DFT results

r2SCAN run on Ru4Ir4Co in I4/mmm, tetragonal, neutral vacancy on the Ir sublattice (V_Ir), relative to the pure elements, supercell of 27 atoms finished: energy of formation = 2.1 eV
MACE-MPA-0 (machine-learned potential) run on Ca4Ir4SO13 in P1, triclinic, intermediate pair configuration (remark: doubtful: the cells may differ in a second way, such as a distortion that only some of them made, so their differences needn't come from the stated change) finished: defect–defect interaction energy (negative if attractive) = 0.826 eV
HSE06 run on Zn4P6N12Se in I-43m, cubic, neutral Se antisite on the P site (Se_P), 46-atom supercell finished: mean radial displacement of the defect's first coordination shell (positive outward) = 0.214 Å, maximum displacement of a host atom from its unrelaxed position = 0.222 Å
optPBE-vdW run on VCo3 in Pm-3m, cubic, Re incorporated on the vanadium sublattice (Re_V), site fraction 1/8 (remark: doubtful: it includes the strain energy of another functional's geometry) finished: substitution energy E_sub = 0.8 eV
r2SCAN run on (11-20)-oriented Be6NiZn surface in R-3m, rhombohedral, 9.2 Å slab finished: density of electronic states g(E) within roughly 0.2 eV on either side of the Fermi level = 0.266 states/eV per atom
r2SCAN run on (110)-oriented K3CrH6 surface in Fm-3m, cubic, 11.9 Å slab finished: EA = 1.3 eV
r2SCAN run on WMo5Ir4Pt2 in Pmm2, orthorhombic finished: density of electronic states g(E) within roughly 0.4 eV on either side of the Fermi level = 0.616 states/eV per atom
PBEsol+DMFT run on MnFe8 in I4/mmm, tetragonal finished: highest long-lived on-site d-electron moment in the paramagnetic (PM) phase = 1.744 Bohr magnetons, instantaneous d-shell moment (maximum over sites) = 2.586 Bohr magnetons
r²SCAN+rVV10 run on (11-20)-oriented PdNiIn2Bi surface in P3m1, trigonal, 6.7 Å slab (remark: doubtful: it includes the strain energy of another functional's geometry) finished: specific surface energy = 0.9 J/m2
HISS run on (11-20)-oriented RbSnInCl6 surface in P312, trigonal, 14.1 Å slab finished: E_vac − E_VBM = 7.7 eV
HSE06 run on (100)-oriented VMo8 surface in I4/mmm, tetragonal, 9.3 Å slab (remark: doubtful: it includes the strain energy of another functional's geometry) finished: specific surface energy = 3.7 J/m2
r2SCAN run on Ba7Al4Ge9 in Fmm2, orthorhombic, Sn incorporated on the Al sublattice (Sn_Al) (4-fold site), site fraction 1/8 finished: density of electronic states g(E) within roughly 0.4 eV on either side of the Fermi level = 0.289 states/eV per atom
GAM run on ScSnO2 in R-3m, rhombohedral, neutral vacancy on the Sc sublattice (V_Sc), 28-atom supercell finished: density of electronic states g(E) within roughly 0.4 eV on either side of the Fermi level = 0.161 states/eV per atom
r²SCAN+D3(BJ) run on 2H-tungsten disulfide, Ru incorporated on the W sublattice (Ru_W), site fraction 1/8 finished: total magnetization of the cell = 2.002 Bohr magnetons, largest on-site spin moment = 0.842 Bohr magnetons
r2SCAN run on Mg3Ta6O11 in P-3m1, trigonal, Se incorporated on the O sublattice (Se_O) (next to 4 Ta), site fraction 1/22 finished: substitution energy E_sub = 6.6 eV
rev-vdW-DF2 run on Sn2SSe3 in R-3m, sheet, 1 layer finished: E_form = -0.3 eV per atom
PBEsol+D3(BJ) run on (010)-oriented B4PAs2Sb surface in Cm, monoclinic, 5.1 Å slab (remark: doubtful: it includes the strain energy of another functional's geometry) finished: specific surface energy = 2.0 J/m2
TM run on Au4In3Sb in Cm, monoclinic (remark: doubtful: it includes the strain energy of another functional's geometry) finished: E_form = -0.1 eV per atom
HSE06 run on (010)-oriented Pt6Ge3Si surface in Amm2, orthorhombic, 7.0 Å slab finished: computed electronic band gap = 0.0 eV
PBEsol run on Ba2Ir2BGe2 in C2/m, monoclinic, neutral Ge antisite on the B site (Ge_B), 28-atom supercell finished: density of electronic states g(E) within roughly 0.4 eV on either side of the Fermi level = 0.427 states/eV per atom
r2SCAN run on LiCuNb2Se6 in R3, rhombohedral finished: ρ = 5.618 g/cm3, mean NN distance = 2.494 Å, lattice constant a = 6.448 Å, unit-cell edge length c = 17.98 Å, average distance from Cu to its 6 nearest neighbors = 2.642 Å, average distance from Li to its 6 nearest neighbors = 2.669 Å
MS-PBEl run on Ta3Mo4, film, in (001) orientation,, approximately 11 Å thick, {100} in cubic notation, with niobium replacing the outermost molybdenum finished: computed electronic band gap = 0.0 eV
HSE06 run on UTcC2 in Pnma, orthorhombic, N incorporated on the C sublattice (N_C) (next to 2 Tc and 4 U), x_N = 12.5% finished: density of electronic states g(E) within roughly 0.4 eV on either side of the Fermi level = 0.655 states/eV per atom
PBEsol run on Cu9AlIn2 in Immm, orthorhombic finished: cell volume per atom = 13 A^3/atom
PBEsol+D3(BJ) run on GaAlNAs in Pmn21, orthorhombic (remark: doubtful: it includes the strain energy of another functional's geometry) finished: E_form = -0.6 eV per atom
HSE06+D3(BJ) run on Nb2WS5Se in Cm, monoclinic (remark: doubtful: it includes the strain energy of another functional's geometry) finished: E_form = -1.1 eV per atom
r2SCAN run on Sr3SeF3 in R-3, rhombohedral finished: lattice constant a = 7.284 Å, unit-cell edge length c = 21.09 Å
HSE06 run on (010)-oriented RbLiCdS2 surface in C2/m, monoclinic, 6.3 Å slab finished: mean NN distance = 2.554 Å, slab thickness between the outermost nuclei = 4.633 Å, minimum atomic pair distance r_min = 2.287 Å
LDA run on NbW3S6Te2 in P3m1, trigonal, I incorporated on the S sublattice (I_S) (site 2 of 6), site fraction 1/18 finished: density of electronic states g(E) within roughly 0.4 eV on either side of the Fermi level = 0.224 states/eV per atom
HSE06 run on Sc8PdCu2 in C2/m, monoclinic, neutral Cu antisite on the Sc site (Cu_Sc) (site 1 of 4), 33-atom supercell finished: density of electronic states g(E) within roughly 0.4 eV on either side of the Fermi level = 0.554 states/eV per atom
r²SCAN+SOC run on MAX-phase Mo2GaC finished: density of electronic states g(E) within roughly 0.4 eV on either side of the Fermi level = 0.556 states/eV per atom
MACE-MPA-0 (machine-learned potential) run on BaPtZnIn in R3m, rhombohedral finished: C44 = 19.43 GPa, Poisson's ratio (Hill) = 0.327, aggregate compressional wave velocity V_P = 3.165 km s⁻¹, polycrystalline transverse sound velocity = 1.606 km s⁻¹, θ_D^el = 178.3 K